Relaxed structures from a DFT study of an ordered monolayer of the amine C6H7N (R-NH2 → RNH2*, R = phenyl) on bare W(110)

They can include metastable forms, forms that only their symmetry keeps from distorting, and reference structures, such as a clean host or a free molecule. Many lattices were held, and may come from another functional. Learned potentials proposed many of the starting structures, and made any amorphous part.

A slab (6 C, 7 H, 1 N and 16 W atoms), relaxed in rev-vdW-DF2 with the first 8 atoms held:
30
Lattice="-5.4756 0 0 -0.9126 -5.1624 0 0 0 30" pbc="T T F"
W -5.476 -3.872 1
W -2.738 -3.872 1
W -3.65 -1.291 1
W -0.913 -1.291 1
W -4.563 -2.581 3.235
W -1.825 -2.581 3.235
W -2.738 0 3.235
W 0 0 3.235
W -5.474 -3.862 5.487
W -2.75 -3.875 5.477
W -3.657 -1.293 5.488
W -0.915 -1.287 5.493
W -6.383 -5.161 7.735
W -3.689 -5.108 7.706
W -4.551 -2.562 7.731
W -1.831 -2.558 7.662
C -0.533 -1.76 9.43
H -1.573 -2.356 9.581
N -3.081 -5.126 9.831
C -0.751 -0.344 9.904
H -3.167 -4.148 10.131
H -5.022 -3.59 10.07
C -4.931 -2.5 10.127
H -2.765 -0.55 10.45
C -0.985 -5.077 11.099
C -4.26 -1.959 11.234
H -1.305 -4.133 11.554
C -4.567 -0.671 11.72
H -3.564 -2.59 11.8
H -4.077 -0.295 12.622
